r2SCAN+rVV10 predicts that a pseudomorphic Mo film on the bare cubic TaN(100) surface (1 atomic layer) (remark: depends on the slab's thickness, as the crystal is unstable; includes a change of the substrate itself; a soft, vacancy-free slab, unlike the real crystal) has a first-layer Bader charge per atom of 0.07 e and an E_d − E_F of the surface layer of 0.03 eV.